Formula & Symmetry & Case & Theory & Remark & Defect formation energy [eV] \\
\hline
ordered TaWSe2.5Te1.5 & #1 & neutral missing Se atom (site 4 of 5), relative to the pure elements, supercell of 24 atoms & r2SCAN+rVV10 & - & 3.1 \\
ordered Hf0.5Zr0.5GeO4 & #6 & neutral missing O atom (site 1 of 8), relative to the pure elements, supercell of 24 atoms & MACE-MPA-0 (machine-learned potential) & - & 4.1 \\
Hf5 N5 Sc1 & #2 & neutral missing Hf atom (site 3 of 3), relative to the pure elements, supercell of 33 atoms & DFT-HSE06 & doubtful: it includes the strain energy of another functional's geometry & 3.0 \\
Mo1 Nb3 & #225 & neutral missing Mo atom, in the molybdenum-rich limit, using a cell of 32 atoms & DFT-PBEsol & - & 3.5 \\